Mg₂HgCdSe₄ (magnesium mercury cadmium selenide) in I4̄2m, (1 0 1) surface by r²SCAN → surface energy per unit area 0.53 J m-2
La₃AgSnSe₇ (lanthanum silver tin selenide) in P6₃ by r²SCAN+rVV10 → phonon thermal conductivity κph in the direction where it is highest, from the Boltzmann equation with r2SCAN at 300 K 1.44 W m⁻¹ K⁻¹